Computed values

r²SCAN+rVV10 predicts that manganese substituted on a Si site at the CSL interface between C54-type TiSi2(001) and bilayer graphene (area per solute 0.59 nm², surface cells matched 1:4, θ = 0.1°, ε_graphene = -2.8% and -3.4%, a < b < c convention) (remark: not checked against measurements; an idealized interface, with no sites tried inside the graphene; the fracture surfaces are metastable) has a free-surface segregation energy from a substitutional site in bulk TiSi2 (negative if bound) (solute on the TiSi2 fracture surface) of -1.79 eV.